Q: What does B3LYP-D4/C-PCM with no outer waters give for aqueous [B(H3SiO4)2(OH)] (trigonal planar, singlet, ligand bound by 2 O, protonated at O ×6; ligand, in any protonation state: silicate)?
A: The bond length from B to the ligand's O is 1.372 Å and the bond length from B to hydroxide is 1.364 Å.